Simulation summary

Within r²SCAN on HSE06 geometries, an iridium interstitial in α-quartz silicon dioxide (Q = +1, S = 1, ~C2) is found to have an integrated spin density summed over all Ir sites of 1.67 electrons, an integrated spin density summed over all O sites of 0.33 electrons and an integrated spin density summed over all Si sites of 0.00 electrons. the H-transfer step from adsorbed NH3 to the Ru(10-11) surface, NH3* → NH2* + H* was studied in r²SCAN+rVV10//rev-vdW-DF2 (remark: the same calculation in rev-vdW-DF2 missed its lab check), where its forward activation barrier from the adsorbed reactant equals 0.86 eV and its energy of the activated complex relative to the reactant in the gas phase equals -0.46 eV. Within r2SCAN, the C11b WSi2(110) / 4 atomic planes of bcc Ta(110) / C11b WSi2(110) junction (layers given from bottom to top, coincidence supercell of 3:7:3 surface cells, strain ≤ 1.9%, close-packed directions rotated by 6° then 6° from one crystal to the next) (remark: an idealized interface) is found to have an interlayer spacing (between the Ta and the upper WSi2) of 2.32 Å, a minimum Ta-Si distance between the Ta layer and the top WSi2 layer of 2.63 Å and a minimum Ta-W distance between the Ta layer and the top WSi2 layer of 2.74 Å. Within r²SCAN+rVV10//rev-vdW-DF2, Ti(CH3CH(CH2)CH3)(CH3)Cl2 adsorbed on Al-terminated Al3Ti(110) (remark: the same calculation in rev-vdW-DF2 missed its lab check) is found to have a ΔEf [Ti(s), CH4(g), HCl(g), H2(g) reference] of -1.27 eV. the gas-phase reaction ZnCl(OSiMe3) → ZnCl + OSiMe3 was studied in a collision-limit estimate on ωB97M(2)//PBE0-D3(BJ) (remark: not checked against measurements), where its log10 of an upper bound on the high-pressure rate constant in s⁻¹ at 200 °C equals -29.4, its log10 of an upper bound on the high-pressure rate constant in s⁻¹ at 300 °C equals -21.1 and its log10 of an upper bound on the high-pressure rate constant in s⁻¹ at 400 °C equals -15.2. An O atom (bonded to 1 Ga and 2 Zn; to 1 In, 1 Ga and 2 Zn without the defect; 2.91 Å from the defect) at interstitial H (charge -1; as H on metal; nearest metals Zn at 1.6 Å, Zn at 1.6 Å, In at 2.7 Å, Zn at 3.1 Å and Zn at 3.2 Å) in amorphous oxide with a metal composition of In:Ga:Zn = 1:3:6 was studied in LAK on r²SCAN geometries (remark: such values missed their lab check; a learned potential made the glass; usually not the lowest form at this charge; includes a lasting rearrangement of the glass), where its ¹⁷O quadrupole coupling constant (C_Q) equals 3.42 MHz. Within RPBE//rev-vdW-DF2, the reaction Cu(iPr-amd)* → Cu(CH3CH(CH2)NC(CH3)NCH(CH3)CH3)* + H* on Al-terminated θ-CuAl2(001) precovered with 15.9 Al per nm² (1.83 nm² cell, iPr-amd: N,N'-diisopropylacetamidinate) is found to have a forward activation barrier from the adsorbed reactant of 2.11 eV and an energy of the activated complex relative to the reactant in the gas phase of -1.04 eV. Within HSE06, a hydrogen interstitial in monoclinic zirconium dioxide (charge 0, spin 1/2, about C1 symmetry, nucleus: H with 1 O at 0.98 Å and 1 Zr at 2.36 Å, part of the defect, 2.36 Å from the atom with the most spin) (remark: this charge is never the stable one) is found to have a smallest-magnitude principal value of the ¹H hyperfine tensor of 3.36 MHz, a middle principal ¹H HFC value by magnitude of 4.25 MHz and a largest-magnitude eigenvalue of A(¹H) of 11.2 MHz. Within RPBE, B at the Ir(111)/β-Si3N4(0001) coincidence interface (Γ = 1/1.60 atoms/nm², 25:3 interface supercell, twisted by 30°, Si3N4 lattice strained 3.2% and 3.2%) (remark: not checked against measurements; an idealized interface, with no sites tried inside the Si3N4) is found to have a minimum segregation energy over all sites, relative to an interstitial site in bulk Ir (negative if bound) of -2.38 eV. The reaction HfCl4 → HfCl3* + Cl* at a full inhibitor layer of aniline (bound by aniline → C6H6N* + ½ H2; 4.3 per nm²) on bare (110) face of NiAl (0.92 nm² supercell) was studied in optB88-vdW//r²SCAN+rVV10 (remark: not checked against measurements; the inhibitors move aside, over an unknown barrier; the top may be a constrained point on the way into the layer), where its ΔETS (vs. separated reactants) equals 0.78 eV, its activation energy from the adsorbed state equals 1.28 eV and its inhibitor-induced shift in transition-state energy (inhibited minus uninhibited surface, each at its best site) equals 1.77 eV. Within r²SCAN+rVV10, SO2 adsorbed on Si(100)-(2×1), with one H on each dimer atom (coverage 0.85 per nm², intact) (remark: at best metastable, as a reacted form is lower in r2SCAN+rVV10) is found to have a net atoms-in-molecules (Bader) charge on the adsorbate of -0.08 e and a ΔE_vac on adsorption of 0.08 eV. Within r²SCAN + T-matrix and Boltzmann transport, an aluminum substitutional on gallium in indium gallium zinc oxide (ZnInGaO4) in No. 160 (ordered supercell, charge state 0, 1E+20 defects/cc, isotropic average) (remark: this method missed its lab check; the real, disordered material conducts heat much less well) is found to have a lattice thermal conductivity at 300 K with defect scattering from the mass difference only of 24.2 W m-1 K-1 and a phonon thermal conductivity at 300 K with defect-induced force-constant changes but no mass difference of 24.6 W m-1 K-1. CH3C(a) → CH3(a) + C(a), TiN(100), N/Ti termination was studied in optB88-vdW//rev-vdW-DF2 (remark: not checked against measurements), where its ΔE_rxn (species adsorbed separately) equals 0.76 eV. a single Ru adatom at a type-A step edge (square microfacet) of Cu(111) was studied in r²SCAN+rVV10 (remark: the adatom is metastable, as it's lower once it enters or rearranges the surface), where its distance to the closest Cu atom at the foot of the step equals 2.46 Å, its atoms-in-molecules (Bader) charge at the step foot equals -0.02 e and its unsigned Hirshfeld atomic spin moment at the foot of the step equals 2.03 μ_B. dissociative electron attachment to gas-phase CH2NH2 yielding H⁻ and NH2CH (parent molecule: aminomethyl radical) was studied in r²SCAN-D4//ωB97X-D3(BJ) (remark: not checked against measurements), where its minimum energy thermochemically required for the reaction at 0 K equals 2.66 eV. Si-doped m-HfO2 (P21/c), 6.25 cat% Si (εxx = εyy = -2% referred to the polar phase's (001) plane, this phase's own lowest-energy orientation, one SQS realization, Hf30Si2O64) was studied in LDA (remark: not checked against measurements), where its shortest lattice parameter of the pseudocubic cell equals 4.849 Å, its intermediate pseudo-cubic cell parameter equals 5.103 Å and its largest of the three pseudocubic cell lengths equals 5.268 Å. the aqueous conversion of [Mn(C3H2O4)(H2O)4] (octahedral, sextet, ligand bound by 2 carboxyl O) to [Mn(C3H2O4)(H2O)5] (octahedral, sextet, ligand bound by 1 carboxyl O) (balanced by liquid water; ligand, in any protonation state: malonate) was studied in r²SCAN-D4/SMD//B3LYP-D4 with no outer waters (remark: not checked against measurements), where its standard Gibbs energy difference (products − reactants) at 25 °C equals 16.2 kJ mol⁻¹. an isolated pair of neutral Ne and Ge atoms (lowest electronic state found, head-on collision, by centre-of-mass energy) was studied in scalar-relativistic Hartree-Fock (remark: not checked against measurements), where its minimum internuclear distance at a collision energy of 1000 eV equals 0.4299 Å and its minimum internuclear distance at a collision energy of 3000 eV equals 0.282 Å. Within harmonic transition-state theory on optB88-vdW//rev-vdW-DF2, the splitting of adsorbed SiHCl3 into adsorbed SiCl3 and one hydrogen adatom on the silicon-terminated (10-11) plane of hexagonal MoSi2 (remark: the same calculation in rev-vdW-DF2 missed its lab check on barriers; DFT didn't follow the whole path) is found to have a log10 of the forward rate constant in s⁻¹ at 200 °C of 8.3, a log10 of the forward rate constant in s⁻¹ at 300 °C of 8.9, a log10 of the forward rate constant in s⁻¹ at 400 °C of 9.4, a log₁₀(k_−1/s⁻¹), reverse step, per site with θ = 1 for each reacting adsorbate, T = 300 °C of 4.0 and a log10 of the probability of reaction per surface impingement from the gas at 300 °C of -2.8. An N atom (in C8H25HfN4; bonded to 2 C and Hf; one of 2 alike) of reacted Hf(NMe2)4 (turned into C8H25HfN4 (with H from the slab, on Hf and O)) on amorphous HfO2 surface with OH at an areal density of 6.7 nm⁻² (adsorbed at an areal density of 0.84/nm²) was studied in HSE06 ΔSCF on r²SCAN+rVV10 geometries (remark: not checked against measurements; one small patch, and a learned potential made the glass; other products may be lower), where its N 1s BE shift from N attached to 2 C and one Hf in TDMAHf vapor equals -0.60 eV. the aqueous cleavage of the B-N bond of B(OH)2-NHBH2 (a cluster model of boron nitride) by water (helped by H3PO4) (3 extra explicit H2O, [etchant] = 1 M, associative pathway) was studied in r²SCAN-D4/SMD//B3LYP-D4 (remark: this method missed its lab check), where its free energy of activation ΔG_act (25 °C, max. rise from reactants or any prior minimum) equals 65.9 kJ mol⁻¹ and its log10 of the pseudo-first-order Eyring rate constant per bond in s⁻¹ at 25 °C and 1 mol/L etchant equals 1.2. thermal ALD of Rh on Rh(211) from Rh(C2H4)2(acac), then NH3 (doses: 10 Pa for 2 s then 100 Pa for 10 s, with 5 s purges, acac: acetylacetonate) was studied in a mean-field microkinetic model on rev-vdW-DF2 (worse than guessing on published processes) (remark: this model missed its lab check; every site acts as a step edge in the model; the model has no sink for the precursor's carbon, so any that stays limits growth; saturation is unsure, as dense layers rebuild the surface; no growth of Rh, with solid C favoured; that may be false, as this functional puts deposition too far uphill), where its net growth per cycle (GPC) of Rh at 100 °C equals 0.00 atoms/nm² and its net growth per cycle (GPC) of Rh at 200 °C equals 0.00 atoms/nm². the aqueous cleavage of the Si-O bond of Si(CH3)2-O in the ring Si(CH3)2O(SiH2O)2 (a cluster model of a low-k organosilicate) by OH⁻ (3 extra explicit H2O, [etchant] = 1 M, associative pathway) was studied in PBE0-D3(BJ)/SMD//B3LYP-D4 (remark: this method missed its lab check), where its free energy of activation ΔG_act (25 °C, max. rise from reactants or any prior minimum) equals 64.7 kJ mol⁻¹ and its log10 of the pseudo-first-order Eyring rate constant per bond in s⁻¹ at 25 °C and 1 mol/L etchant equals 1.5. Within r²SCAN+rVV10, Si_P in free-standing monolayer phosphorene is found to have a favoured charge state q for EF in the middle of the gap of 0.00 e. Within rev-vdW-DF2, the reaction (Cp)* → cyclo[CCHCHCHCH]* + H* on Ni/Si-terminated NiSi(111) precovered with 13.0 Si per nm² (surface cell area 1.16 nm²) (remark: this method missed its lab check on clean surfaces' barriers) is found to have a forward activation barrier from the adsorbed reactant of 1.39 eV, an activation energy of the reverse reaction from the separately adsorbed products of 1.52 eV and a ΔETS relative to the clean surface (gas-phase reference for both) of 0.67 eV. Within ωB97X-D3(BJ), the product complex for the gas-phase ligand-exchange reaction BCl3 + AlI3 → BCl2I + AlClI2 (singlet spin state) is found to have a d(B–Cl) for the bond broken by the reaction of 4.19 Å, a bond order (Mayer) of the B–Cl bond broken on going from reactants to products of 0.00, a d(Al–I) for the bond broken by the reaction of 2.76 Å, a bond order (Mayer) of the Al–I bond broken on going from reactants to products of 0.49, a d(B–I) for the bond formed by the reaction of 2.14 Å and a bond order (Mayer) of the B–I bond formed on going from reactants to products of 1.14. perovskite-type SrTiO3 ((110) film clamped to the lattice of LaNiO3, space group Imm2) was studied in PBEsol (remark: not checked against measurements), where its strain energy E_strain relative to the zero-stress cell equals 72.5 meV per formula unit, its average in-plane stress (tensile positive) equals -8.7 GPa and its epitaxial strain (biaxial, positive if tensile) equals -2.50 %. A hydrogen interstitial in alpha-aluminum oxide (charge -1, atom: Al with 1 H at 1.65 Å and 6 O at 1.87 to 2.16 Å, 1.6 Å from the defect) was studied in PBEsol ΔSCF on r²SCAN geometries (remark: such values missed their lab check, which had only other elements), where its Al 2p XPS chemical shift relative to the defect-free host equals -0.57 eV. Within ωB97M-V//ωB97X-D3(BJ), the gas-phase dissociation Ga(MeCp)Me⁺ → GaMe + MeCp⁺ (remark: not checked against measurements; a ground state's spin is unsure) is found to have a dissociation energy at 0 K of 3.90 eV. Cu at the Σ3 (112)[1-10] symmetric tilt grain boundary in fcc Al (one solute atom per 0.78 nm²) was studied in RPBE (remark: only its sign in r2SCAN was checked against measurements), where its solute-induced change in the work of separation per solute atom in the Rice-Wang model, lowest-energy site on either fracture surface (negative = embrittling) equals 0.15 eV. the MoFCl2 + F⁺ + 2e⁻ channel in the electron ionization of gas-phase MoF2Cl2 was studied in ωB97M-V//ωB97X-D3(BJ) (remark: not checked against measurements), where its minimum energy thermochemically required for the reaction at 0 K equals 21.98 eV. An O atom (bonded to 1 In, 1 Ga and 2 Zn; 2.73 Å from the defect) at an O vacancy holding two H (charge 0; as two H on metals; the missing O was bonded to 2 In and 2 Zn; nearest metals Zn at 2.0 Å, In at 2.1 Å, In at 2.2 Å, Zn at 2.5 Å and Zn at 3.4 Å) in amorphous oxide with a metal composition of In:Ga:Zn = 2:1:1 was studied in r2SCAN (remark: not checked against measurements; a learned potential made the glass; with the core hole its sign may differ), where its O 1s XPS binding energy shift (initial-state approximation) referenced to the mean of all O sites in the defect-free film equals 0.68 eV and its O 1s BE shift (initial state only, same atom, defective minus pristine) equals 0.25 eV.